- KZnLaH6 (space group P3m1): MACE-MPA-0 (machine-learned potential) (remark: without LO-TO splitting) top zone-centre optical mode 1291 cm^-1
- rock-salt SiC (space group Fm-3m): r2SCAN near-Fermi-level density of states (DOS, window half-width ≈ 0.2 eV) 0.139 states/eV per atom
- tetragonal LiLaVO₄ (space group P4/nmm), without spin polarization: PBE (remark: doubtful) near-Fermi-level density of states (DOS, window half-width ≈ 0.4 eV) 0.471 states/eV per atom
- trigonal ordered W₀.₅Mo₀.₅Al₅ (space group P312), +2% [11-20] uniaxial strain: MACE-MPA-0 (machine-learned potential) volume per atom 15.3 Å3/atom
- indium monosulfide (InS), atomically thin sheet, uniaxial ΔL/L_0 = +1.6% along the in-plane direction orthogonal to a shortest lattice vector: PBEsol calculated E_gap 1.80 eV
- orthorhombic silver metasilicate (Ag₂SiO₃) (space group Cmcm): PBE crystal density 5.241 g/cc, average nearest-neighbor distance ⟨d_NN⟩ 1.819 Å, a-axis length 9.758 Å, unit-cell edge length b 6.831 Å, c-axis length 5.548 Å, mean Ag-site bond distance (CN = 4) 2.468 Å [experimental value: Ag2SiO3 (orthorhombic, P212121): density = 6070 kg/m³]
- orthorhombic Sr₂Tl₂NP (space group Pmmm), at 0.5 GPa: r2SCAN near-Fermi-level density of states (DOS, window half-width ≈ 0.2 eV) 0.460 states/eV per atom
- Cd4Hg4S7Se (space group Pm): Stillinger-Weber (force field) Hill-averaged shear modulus G_H 31.10 GPa, Hill Young's modulus E_H 80.07 GPa, isotropic Poisson ratio (VRH) 0.287, aggregate compressional wave velocity V_P 4.044 km/s, transverse elastic wave velocity in the polycrystal 2.209 km/s, θ_D from elastic constants 249.8 K
- NaSbBr₄, atomically thin sheet: AM05 electron affinity χ 4.65 eV
- AuCuGa2O4 (space group P-6m2): PBEsol volume per atom 11.5 Å3/atom
- hexagonal Ba₂Ag₂PBi (space group P-6m2): MS2 (remark: doubtful: it includes the strain energy of another functional's geometry) heat of formation -0.66 eV atom⁻¹
- orthorhombic titanium orthosilicate (TiSiO₄) (space group Pnc2): LDA calculated E_gap 2.15 eV
- TlBPAs (space group R3m): PBEsol a-axis length 3.746 Å, c-axis length 19.47 Å, crystal density 6.761 g/cc, average nearest-neighbor distance ⟨d_NN⟩ 2.149 Å
- spinel nickel germanate, without spin polarization: PBEsol+U (remark: doubtful: it includes the strain energy of another functional's geometry) energy with respect to the ferromagnetically initialized state 1988 meV per Ni atom
- monoclinic Cr₃Fe₃GaBi (space group Pm): PET-OMat-S (machine-learned potential) Hill-averaged shear modulus G_H 34.10 GPa, Hill Young's modulus E_H 89.93 GPa
- orthorhombic Ba₃TaTi₂O₉ (space group Cmmm), -1% [001] uniaxial strain: PBEsol d_max from Ti to its first coordination shell 2.051 Å, strain averaged over the two transverse directions 0.259 %